r2SCAN+rVV10 with HSE06 band edges predicts that a vertical In2Se3-oct/PtSe2 heterostructure of monolayers has a CBO (top layer relative to the bottom layer) of -1.18 eV.
r2SCAN+rVV10 with HSE06 band edges gives a vertical WSSe/PtSTe heterostructure of monolayers a CBO (top layer relative to the bottom layer) of 0.417 eV.
r2SCAN+rVV10 with HSE06 band edges predicts that a vertical ZrSe2/MoTeS heterostructure of monolayers has a CBO (top layer relative to the bottom layer) of -0.168 eV.
r2SCAN+rVV10 with HSE06 band edges predicts that PtO2 on TeO2 has a CBO (top layer relative to the bottom layer) of -1.76 eV.
r2SCAN+rVV10 with HSE06 band edges predicts that a vertical GeI2/PtSe2 heterostructure of monolayers has a CBO (top layer relative to the bottom layer) of 0.484 eV.
r2SCAN+rVV10 with HSE06 band edges predicts that MoO3 on GaSe (remark: unreliable, as it has next to no gap) has a CBO (top layer relative to the bottom layer) of -2.32 eV.
r2SCAN+rVV10 with HSE06 band edges predicts that a vertical HfS2/TeO2 heterostructure of monolayers has a CBO (top layer relative to the bottom layer) of -1.94 eV.
r2SCAN+rVV10 with HSE06 band edges gives a vertical ZrS2/WSi2N4 heterostructure of monolayers (remark: unreliable, as it has next to no gap) a CBO (top layer relative to the bottom layer) of -2.09 eV.
r2SCAN+rVV10 with HSE06 band edges predicts that a vertical PtSSe/MoTeSe heterostructure of monolayers has a CBO (top layer relative to the bottom layer) of 0.254 eV.
r2SCAN+rVV10 with HSE06 band edges gives a vertical HfSeS/HfSe2 heterostructure of monolayers a CBO (top layer relative to the bottom layer) of 0.0199 eV.
r2SCAN+rVV10 with HSE06 band edges gives a vertical MoTeS/MoSeTe heterostructure of monolayers (remark: unreliable, as it has next to no gap) a CBO (top layer relative to the bottom layer) of -1.18 eV.
r2SCAN+rVV10 with HSE06 band edges predicts that a vertical MoTeS/WSSe heterostructure of monolayers has a CBO (top layer relative to the bottom layer) of -1.36 eV.
r2SCAN+rVV10 with HSE06 band edges predicts that a vertical MoSe2/PtSSe heterostructure of monolayers has a CBO (top layer relative to the bottom layer) of 0.0374 eV.
r2SCAN+rVV10 with HSE06 band edges gives a vertical TeO2/SnS2 heterostructure of monolayers a CBO (top layer relative to the bottom layer) of 1.97 eV.
r2SCAN+rVV10 with HSE06 band edges gives MoO3 on ZnPS3 (remark: unreliable, as it has next to no gap) a CBO (top layer relative to the bottom layer) of -2.86 eV.
r2SCAN+rVV10 with HSE06 band edges gives a vertical Mo0.25W0.75S2/MoS2 heterostructure of monolayers a CBO (top layer relative to the bottom layer) of 0.259 eV.
r2SCAN+rVV10 with HSE06 band edges gives a vertical In2Se3-oct/WSSe heterostructure of monolayers (remark: unreliable, as it has next to no gap) a CBO (top layer relative to the bottom layer) of -1.76 eV.
r2SCAN+rVV10 with HSE06 band edges predicts that a vertical Mo0.75W0.25Se2/MoSSe heterostructure of monolayers has a CBO (top layer relative to the bottom layer) of -0.0901 eV.
r2SCAN+rVV10 with HSE06 band edges gives a vertical PbBi2Te4/antimonene heterostructure of monolayers (remark: unreliable, as it has next to no gap) a CBO (top layer relative to the bottom layer) of -1.48 eV.
r2SCAN+rVV10 with HSE06 band edges predicts that a vertical WTeS/WTe2 heterostructure of monolayers has a CBO (top layer relative to the bottom layer) of -0.713 eV.
r2SCAN+rVV10 with HSE06 band edges gives a vertical ZrSSe/MoSe2 heterostructure of monolayers a CBO (top layer relative to the bottom layer) of -1.08 eV.
r2SCAN+rVV10 with HSE06 band edges predicts that a vertical PtTeS/PtTe2 heterostructure of monolayers (remark: unreliable, as it has next to no gap) has a CBO (top layer relative to the bottom layer) of -0.740 eV.
r2SCAN+rVV10 with HSE06 band edges predicts that a vertical In2Se3-oct/GeS heterostructure of monolayers (remark: unreliable, as it has next to no gap) has a CBO (top layer relative to the bottom layer) of -2.02 eV.
r2SCAN+rVV10 with HSE06 band edges gives MgAl2S4 on SnS2 a CBO (top layer relative to the bottom layer) of 2.00 eV.
r2SCAN+rVV10 with HSE06 band edges predicts that a vertical PtTeS/ZrS2 heterostructure of monolayers has a CBO (top layer relative to the bottom layer) of -0.257 eV.
r2SCAN+rVV10 with HSE06 band edges predicts that a vertical HfSeS/PtSeS heterostructure of monolayers has a CBO (top layer relative to the bottom layer) of -0.128 eV.
r2SCAN+rVV10 with HSE06 band edges gives a vertical HfS2/WSeS heterostructure of monolayers a CBO (top layer relative to the bottom layer) of -0.863 eV.
r2SCAN+rVV10 with HSE06 band edges predicts that MoTeSe on PtTe2 has a CBO (top layer relative to the bottom layer) of -0.175 eV.
r2SCAN+rVV10 with HSE06 band edges gives a vertical SnSe2/WSSe heterostructure of monolayers (remark: unreliable, as it has next to no gap) a CBO (top layer relative to the bottom layer) of -1.70 eV.
r2SCAN+rVV10 with HSE06 band edges gives a vertical BiI3/Sb2Te3 heterostructure of monolayers a CBO (top layer relative to the bottom layer) of -0.172 eV.
r2SCAN+rVV10 with HSE06 band edges gives Mo0.25W0.75Se2 on MoSSe a CBO (top layer relative to the bottom layer) of 0.0574 eV.
r2SCAN+rVV10 with HSE06 band edges gives a vertical HfS2/BiOI heterostructure of monolayers a CBO (top layer relative to the bottom layer) of -0.0840 eV.